First-principles data

Q: What does HSE06 hybrid DFT give for Mg on Ge's site in α-quartz GeO2 (P3121) (charge +1, spin 3/2, about C2 symmetry, nucleus: O with 1 Ge at 1.82 Å and 1 Mg at 1.97 Å, with the most spin, mean of 2 alike) (remark: a lower, rearranged state exists; the ground state is unsure)?
A: The ¹⁷O A-tensor eigenvalue of smallest magnitude is 29.5 MHz, the ¹⁷O A-tensor eigenvalue of intermediate magnitude is 30.3 MHz, the ¹⁷O A-tensor eigenvalue of largest magnitude is -104 MHz and the core correction A1c to the ¹⁷O Fermi-contact hyperfine coupling is 37.7 MHz.